Computed values

Within revPBE, a 2D sheet of TiWTe3S (remark: doubtful: it includes the strain energy of another functional's geometry) is found to have an enthalpy of mixing from the two-dimensional end members W2Te3S and Ti2Te3S of the same structure type of 16.29 meV per atom.
A 2D sheet of TiW3Te6S2 was studied in SevenNet-l3i5 (machine-learned potential), where its enthalpy of mixing from the two-dimensional end members W2Te3S and Ti2Te3S of the same structure type equals 28.97 meV per atom.